DFT results

At the RPBE on rescaled r2SCAN geometries level, a free-standing 4.12 nm thick (0001) film of hexagonal WC (space group P-6m2) (29 atomic layers, both faces W-terminated, 300 K, current along [11-20]) (remark: not checked against measurements) shows a ballistic conductance per width of 16.3 G₀/nm, a ballistic conductance per cross-sectional area of 0.304 ×10¹⁵ S/m², a ratio to the bulk's ballistic conductance per area of 1.11 and a ratio to the bulk's conductivity (at the same constant relaxation time) of 1.09.
According to r2SCAN, a free-standing 2.34 nm thick (001) film of orthorhombic TiSi2 (space group Fddd) (with a the shortest axis and c the longest, 11 atomic layers, 300 K, current along [1-10]) (remark: not checked against measurements) has a ballistic conductance per width (Fermi level shifted by -0.2 eV) of 14.2 G₀/nm, a ballistic conductance per width (Fermi level shifted by -0.1 eV) of 13.0 G₀/nm, a ballistic conductance per width (Fermi level shifted by +0.1 eV) of 12.5 G₀/nm and a ballistic conductance per width (Fermi level shifted by +0.2 eV) of 13.8 G₀/nm.
At the PBEsol on rescaled r2SCAN geometries level, a free-standing 1.07 nm thick (0001) film of Ru (space group P63/mmc) (5 atomic layers, 300 K, current along [1-100]) (remark: not checked against measurements) shows a ballistic conductance per width (Fermi level shifted by -0.2 eV) of 22.0 G₀/nm, a ballistic conductance per width (Fermi level shifted by -0.1 eV) of 23.4 G₀/nm, a ballistic conductance per width (Fermi level shifted by +0.1 eV) of 25.2 G₀/nm and a ballistic conductance per width (Fermi level shifted by +0.2 eV) of 25.0 G₀/nm.
At the r2SCAN level, a free-standing 2.24 nm thick (110) film of cubic W (space group Im-3m) (10 atomic layers, 300 K, current along [001]) (remark: not checked against measurements) shows a ballistic conductance per width of 29.1 G₀/nm, a ballistic conductance per cross-sectional area of 1.00 ×10¹⁵ S/m², a ratio to the bulk's ballistic conductance per area of 1.15 and a ratio to the bulk's conductivity (at the same constant relaxation time) of 0.993.